First-principles data

At the LDA on r2SCAN+rVV10 geometries level, a free-standing (1̄11) slab of monoclinic (P21/c) HfO₂ with 5 cation layers (with 1 × (3 O replaced by 2 N) on each face per 44 Å² cell) (remark: not checked against measurements) shows a surface energy (mean of both faces, relative to the crystal and free NH3 and H2O at 0 K) of 3.40 J/m^2, a formation energy relative to bulk monoclinic P21/c and gas-phase NH₃ and H₂O at 0 K of 924.4 meV per cation, a net energy cost per swap of 3 O in the bare film for 2 N, supplied by NH₃ with loss of H₂O (negative if downhill) of 5.447 eV and an absolute vacuum-level difference between the two surfaces of 0.00 eV.
At the HSE06 on r2SCAN+rVV10 geometries level, a free-standing (100) film of 6 cation layers cut from antipolar orthorhombic (Pbca) ZrO2 (indexed on a 10.1 × 5.3 × 5.1 Å cell, with 1 × (O added as a peroxide) on each face per 27 Å² cell) (remark: not checked against measurements) shows a surface energy (mean of both faces, relative to the crystal and free O2 at 0 K) of 1.91 J/m^2, an energy measured from the monoclinic (P21/c) bulk and a reservoir of free O₂ at 0 K of 587.5 meV per cation, a parent-crystal ΔE vs. bulk monoclinic (P21/c) of 55.1 meV per cation, an energy to add oxygen from O₂ to the adsorbate-free film as peroxide, per added atom (negative if downhill) of 0.268 eV, an absolute vacuum-level difference between the two surfaces of 0.01 eV and a ΔIP vs. bare film (bulk VBM reference, mean of both surfaces) of 0.05 eV.
According to r2SCAN on r2SCAN+rVV10 geometries, a free-standing (101) slab of polar orthorhombic (Pca21) Hf₀.₅Zr₀.₅O₂ with 8 cation layers (polar axis c, Hf and Zr in alternate planes, with 1 × (F⁻ added on the positive face and H⁺ added on the negative face) per 37 Å² cell) (remark: not checked against measurements) has a surface energy (mean of both faces, relative to the crystal and free HF at 0 K) of 1.15 J/m^2, an energy measured from the monoclinic (P21/c) bulk and a reservoir of free HF at 0 K of 384.1 meV per cation, a parent-crystal ΔE vs. bulk monoclinic (P21/c) of 54.6 meV per cation and a ΔE_rxn per pair of charges added to the faces (clean-slab reference, HF consumed, exothermic if negative) of -3.691 eV.